At the DFT-LDA level, a parallel bilayer of WS2 on MoS2 midway between AbA BcB and AbA CaC stacking (sites lettered from the bottom, anions in capitals, strained to a common lattice, doped by two symmetric gates, carriers at 300 K, atoms held fixed) (remark: not checked against measurements) shows an electronic free energy relative to AbA BcB stacking with 3×10¹³ electrons per cm² of 18.12 meV per unit cell. According to r2SCAN+rVV10, 2L WSe2 (R-type, midpoint of the AbA BcB → AbA CaC path) (stacking listed bottom to top, anions in uppercase, symmetric dual-gate doping, electronic temperature 300 K, fixed atomic positions) (remark: not checked against measurements) has an electronic free energy relative to AbA BcB stacking with 3×10¹³ electrons per cm² of 14.24 meV per unit cell. At the rev-vdW-DF2 level, a bilayer of MoSSe (Se-Mo-S from the bottom) on MoSSe (S-Mo-Se from the bottom) midway between AbA BcB and AbA CaC stacking (stacking listed bottom to top, anions in uppercase, symmetric dual-gate doping, electronic temperature 300 K, fixed atomic positions) (remark: not checked against measurements) shows an electronic free energy relative to AbA BcB stacking with 3×10¹³ electrons per cm² of 14.99 meV per unit cell. According to rev-vdW-DF2, a parallel bilayer of H-MoTe2 midway between AbA BcB and AbA CaC stacking (sites lettered from the bottom, anions in capitals, doped by two symmetric gates, carriers at 300 K, atoms held fixed) (remark: not checked against measurements) has an electronic free energy relative to AbA BcB stacking with 3×10¹³ electrons per cm² of 22.25 meV per unit cell. According to rev-vdW-DF2, a parallel bilayer of MoSe2 on WSe2 midway between AbA BcB and AbA CaC stacking (sites lettered from the bottom, anions in capitals, strained to a common lattice, doped by two symmetric gates, carriers at 300 K, atoms held fixed) (remark: not checked against measurements) has an electronic free energy relative to AbA BcB stacking with 3×10¹³ electrons per cm² of 16.90 meV per unit cell. According to r2SCAN+rVV10, 2L MoSe2 (R-type, midpoint of the AbA BcB → AbA CaC path) (stacking listed bottom to top, anions in uppercase, symmetric dual-gate doping, electronic temperature 300 K, fixed atomic positions) (remark: not checked against measurements) has an electronic free energy relative to AbA BcB stacking with 3×10¹³ electrons per cm² of 15.05 meV per unit cell.